Calculated properties

crystal & symmetry & method & result \\
\hline
KZnAsTe$_{3}$ & P2$_{1}$/m, no. 11 & r2SCAN+rVV10 & potassium 3p occupation number per atom 6.0; DOS-weighted average of E − E$_{VBM}$ over occupied K 3p states -14.06 eV; zinc 3d occupation number per atom 10; DOS-weighted average of E − E$_{VBM}$ over occupied Zn 3d states -6.76 eV; arsenic 4s occupation number per atom 1.9; DOS-weighted average of E − E$_{VBM}$ over occupied As 4s states -10.11 eV \\
Tl2Sc2SnS6 & C2/m & r2SCAN+rVV10 & V$_{zz}$ at the Sn nucleus -2.24 ×10²¹ V/m²; EFG asymmetry (Sn) 0.34 \\
Li2MgHgF8 & Cmmm & r2SCAN meta-GGA & mercury 5d occupation number per atom 9.3; DOS-weighted average of E − E$_{VBM}$ over occupied Hg 5d states -5.70 eV; fluorine 2p occupation number per atom 5.7; DOS-weighted average of E − E$_{VBM}$ over occupied F 2p states -1.91 eV \\
HgSn$_{2}$Br$_{4}$ & Cc, no. 9 & r2SCAN+rVV10 & DOS-weighted average of E − E$_{VBM}$ over occupied Br 4p states -2.78 eV \\
Hf$_{3}$TiSn$_{2}$C$_{2}$ & P3m1, no. 156 & r2SCAN meta-GGA & plasma energy 4.86 eV; RMS Fermi velocity 6.27 ×10⁵ m/s; ρλ 14.3 ×10⁻¹⁶ Ω m²; plasma frequency along the direction where it is lowest 3.04 eV; highest plasma frequency ω$_{p}$ in any direction 5.55 eV; electrical resistivity times electron mean free path (ρ·λ) for transport along the best axis 11.3 ×10⁻¹⁶ Ω m² \\
CsMo$_{3}$S$_{3}$ & P6$_{3}$/m, no. 176 & r2SCAN meta-GGA & volume-normalised absorption cross-section of a small spherical particle in water over 400–700 nm 4.9 μm²/μm³; volume-normalised absorption cross-section of a small spherical particle in water over 700–1350 nm 0.87 μm²/μm³ \\
Sr$_{4}$In$_{3}$ & R-3, no. 148 & r2SCAN meta-GGA & heat of formation -0.5 eV per atom \\
Ac2NiO4 & I4/mmm & r2SCAN+U & average Bader charge of Ni 1.25 e; average Bader charge of Ac 2.22 e; average Bader charge of O -1.42 e \\
Tl2HfI4Br2 & C2/m & r2SCAN+rVV10 & V$_{zz}$ at the I nucleus 16.0 ×10²¹ V/m²; EFG asymmetry (I) 0.68; modulus of the iodine nuclear quadrupole coupling e²Qq/h 266 MHz; highest zero-field quadrupole resonance frequency of the I nuclei 74.2 MHz; V$_{zz}$ at the Br nucleus 10.3 ×10²¹ V/m²; EFG asymmetry (Br) 0.10 \\
Th$_{7}$Rh$_{3}$ & P6$_{3}$mc, no. 186 & r2SCAN meta-GGA & imaginary part of the interband dielectric function at 3 eV 12; imaginary part of the interband dielectric function at 5 eV 9.9 \\
K$_{2}$V(CO$_{3}$)(PO$_{4}$) & P2$_{1}$/m, no. 11 & r2SCAN+U & C–O nearest-neighbor distance 1.24 Å; P–O nearest-neighbor distance 1.53 Å; V–O nearest-neighbor distance 1.95 Å; K–O nearest-neighbor distance 2.54 Å \\
Rh$_{10}$As$_{4}$P & R-3m, no. 166 & r2SCAN meta-GGA & bulk elastic modulus 216 GPa \\
Sr$_{2}$AgAu$_{3}$Bi$_{4}$ & P-4m2, no. 115 & r2SCAN+rVV10 & average Bader volume of Sr 21.7 Å³; average Bader volume of Ag 22.9 Å³; average Bader volume of Au 29.2 Å³; average Bader volume of Bi 30.5 Å³ \\
Lu$_{5}$NiPb$_{3}$ & P6$_{3}$/mcm, no. 193 & r2SCAN meta-GGA & intensity reflection coefficient at 450 nm 53 %; intensity reflection coefficient at 550 nm 47 %; intensity reflection coefficient at 633 nm 52 %; intensity reflection coefficient at 650 nm 52 % \\
NbVCo & Amm2, no. 38 & r2SCAN meta-GGA & largest spin magnetic moment in an atom-centered sphere 1.48 Bohr magnetons; energy of the most stable non-altermagnetic spin configuration with respect to the most stable altermagnetic one -44 meV per magnetic atom \\
Ta3VRu4 & Pmmm & r2SCAN meta-GGA & absolute value of the spin moment μ$_{S}$ at the V site (SOC included) 1.74 Bohr magnetons \\
La$_{3}$Co$_{2}$Ge$_{4}$ & C2/m, no. 12 & r2SCAN meta-GGA & ρλ figure of merit along the worst transport axis 45.7 ×10⁻¹⁶ Ω m² \\
Ba$_{2}$ZnSbN & P2$_{1}$/m, no. 11 & r2SCAN+rVV10 shifted to the HSE06 gap & n$_{∞}$ 2.90; high-frequency dielectric constant 8.41; refractive index n (λ = 589 nm) 3.75; static electronic birefringence 0.526; optical birefringence at 589 nm 0.680; direct absorption onset at α = 1 μm⁻¹ 1.51 eV \\
Ag2Cu3Cl8 & P-1 & r2SCAN meta-GGA & energy separation to the next valence band of the same spin 0.13 eV \\
ScTaVO$_{6}$ & P4$_{2}$nm, no. 102 & r2SCAN+U & effective density of states at the valence band edge at 300 K 8e+20 cm⁻³; energy separation to the next valence band of the same spin 0.00 eV; absolute energy difference between the majority- and minority-spin VBMs 0.65 eV \\
Sc$_{4}$Cr$_{2}$Al$_{3}$C$_{3}$ & C2/c, no. 15 & r2SCAN meta-GGA & magnetic moment 0.0 μB/atom \\
Y3Ni2Zn4 & C2/m & r2SCAN meta-GGA & average Bader charge of Y 1.65 e; average Bader charge of Ni -1.09 e; average Bader charge of Zn -0.69 e \\
Zn$_{2}$CoF$_{6}$ & R3, no. 146 & r2SCAN+U & V/N 12 Å^3/atom \\
CePtSbH & P3m1, no. 156 & r2SCAN meta-GGA & Pt–H nearest-neighbor distance 1.70 Å; Ce–H nearest-neighbor distance 2.64 Å; Pt–Sb nearest-neighbor distance 2.67 Å \\